Computed values

non-crystalline SiO<sub>0.32</sub>N<sub>1.12</sub> / r²SCAN+rVV10 (remark: a learned potential made the glass) / clamped-ion relative permittivity: 3.70 / relative permittivity ε<sub>r</sub> (static): 7.63
amorphous Sb37Ga17Te40Se6 / r²SCAN+rVV10 (remark: a learned potential made the glass) / specific heat capacity in the harmonic approximation at 500 K: 0.219 J/(g K) / specific heat capacity in the harmonic approximation at 600 K: 0.220 J/(g K)
non-crystalline Si<sub>0.53</sub>Al<sub>0.47</sub>O<sub>1.24</sub>N<sub>0.35</sub> / r²SCAN+rVV10 (remark: a learned potential made the glass) / specific heat capacity in the harmonic approximation at 500 K: 0.987 J/(g K) / specific heat capacity in the harmonic approximation at 600 K: 1.05 J/(g K)
non-crystalline C<sub>91</sub>H<sub>9</sub> (mass density 2.276 g cm⁻³) / r²SCAN+rVV10 (remark: a learned potential made the glass) / P: 3.4 GPa
non-crystalline Ta<sub>2</sub>O<sub>5</sub>–Al<sub>2</sub>O<sub>3</sub>–ZrO<sub>2</sub> (84.8 mol% Ta<sub>2</sub>O<sub>5</sub>, 5.7 mol% Al<sub>2</sub>O<sub>3</sub>, 9.5 mol% ZrO<sub>2</sub>) / r²SCAN+rVV10 (remark: a learned potential made the glass; this method failed its lab check; its conductivities tend to be low) / thermal conductivity (Allen-Feldman, 300 K): 0.694 W/(m K) / thermal diffusivity (300 K): 0.307 mm²/s
non-crystalline ZnO–WO<sub>3</sub>–In<sub>2</sub>O<sub>3</sub> (72.3 mol% ZnO, 21.3 mol% WO<sub>3</sub>, 6.4 mol% In<sub>2</sub>O<sub>3</sub>) / r²SCAN+rVV10 (remark: a learned potential made the glass) / clamped-ion relative permittivity: 4.04 / relative permittivity ε<sub>r</sub> (static): 14.2
amorphous Si95Zr5 oxynitride with 59% N / r²SCAN+rVV10 (remark: a learned potential made the glass) / density ρ: 2.93 g/cm³
non-crystalline SiO<sub>2</sub>–Ga<sub>2</sub>O<sub>3</sub> (86.4 mol% SiO<sub>2</sub>, 13.6 mol% Ga<sub>2</sub>O<sub>3</sub>) / r²SCAN+rVV10 (remark: a learned potential made the glass) / density ρ: 2.727 g/cm³ / elastic modulus: 65.014 GPa / mean cation coordination number: 3.995 / bond length (mean): 1.665 Å / formation energy: -2.739 eV per atom